Computed values

RPBE on rescaled rev-vdW-DF2 geometries run on interstitial C beneath the TiN(100) surface, C areal density 1.4 nm⁻², energetically preferred site between 2.15 and 4.3 Å deep (remark: the same calculation in rev-vdW-DF2 missed its lab check on pure metals; a host atom moved far off its site; reference state: run without spin, though it may be magnetic) finished: relative energy vs. surface C = 2.39 eV